1. anti-CdI2-type CTa2, (11-20)-oriented surface, d_slab = 4.6 Å: PBEsol surface energy 3.7 J/m²
2. tetragonal InMg7Sn2 in I4/mmm, No. 139, (100)-oriented surface, d_slab = 9.6 Å: LDA work function 3.8 eV